First-principles data

4H-SiC (P63mc), Hf on Si's site, 4H polytype, quasi-cubic (k) Si site, neutral, 1e20 defects/cm³, 300 K, relaxation-time approximation by PBEsol (partly with r²SCAN force constants) + T-matrix and Boltzmann transport (remark: the same calculation in r2SCAN missed its lab check; from a small supercell, whose images affect the defect strongly) → cut-off frequency below which phonon modes account for 50% of the lattice heat conduction 6.0 THz, mean free path below which phonons carry 50% of the heat 81 nm